formula, symmetry, case, theory, result
BaGaO₇YZn₃, "P6₃mc, hexagonal", -, "r2SCAN, of the electrons alone, at long wavelengths", birefringence magnitude 0.001; index of refraction 1.943
Be₄CdTe₅, "I4̄, tetragonal", temperature: 300, r2SCAN+rVV10, lattice contribution to the c-axis thermal conductivity at 300 K from Boltzmann transport theory at the r2SCAN level 11.26 W/(m K)
Sr3GeBr2, Immm, -, HSE06 hybrid DFT, volume 34.6 Å³/atom
Cs₄HfO₄, "P2₁/c, monoclinic", -, "G0W0@r2SCAN, before the exciton", theoretical G0W0 band gap without excitonic effects 4.93 eV